MS2 predicts that MgSc2Se (R-3m) has a formation energy of -0.81 eV per atom. PBEsol predicts that CsTaOBrCl3 (P1) (remark: doubtful: it includes the strain energy of another functional's geometry) has a formation energy of -1.93 eV per atom. HSE06 predicts that MoGaN2 (P3m1) (remark: doubtful: it includes the strain energy of another functional's geometry) has a formation energy of -0.07 eV per atom. r2SCAN+D3(BJ)-ATM gives RuIn3 (P4_2/mnm) a formation energy of -0.24 eV per atom. r²SCAN gives Al4CS2O2 (Cmc21) a formation energy of -1.63 eV per atom. r2SCAN+D3(BJ) predicts that Mg2ZnCdO4 (I-4) (remark: doubtful: it includes the strain energy of another functional's geometry) has a formation energy of -2.13 eV per atom. LAK predicts that LiSnGaF6 (P312) (remark: doubtful: it includes the strain energy of another functional's geometry) has a formation energy of -2.93 eV per atom. PET-OMat-S (machine-learned potential) gives LiAgAl2Se4 (I-42m) a formation energy of -0.84 eV per atom.